DFT results

crystal, space group, system, theory, remark, "equilibrium activation energy for diffusion by the Os vacancy mechanism, relative to its most stable site (Os-rich limit) [eV]", "equilibrium Ea for Os-vacancy-assisted diffusion from the ground-state site, Al-rich [eV]"
cubic OsAl intermetallic, Pm-3m, "Re impurity, chemical potentials bounded by the elemental phases or spontaneous vacancy formation, competing compounds not considered", PBEsol on r²SCAN geometries, the same calculation in r2SCAN missed its lab check; this route is in doubt, 4.74, 3.59